First-principles data

- HfS₂ (P-3m1) with 2.08% of the Hf sites occupied by Nb (3.1×10²⁰ cm⁻³), bulk layered crystal, periodic array of neutral dopants, at the undoped r2SCAN+rVV10 lattice, site symmetry 2/m, no spin-orbit coupling: r²SCAN on r²SCAN+rVV10 geometries (remark: not checked against measurements; another form is close in energy, and other methods may prefer it) fraction of the conduction band edge state on niobium 9.7 %, conduction-band-edge spin splitting ΔEc (minority − majority) -0.097 eV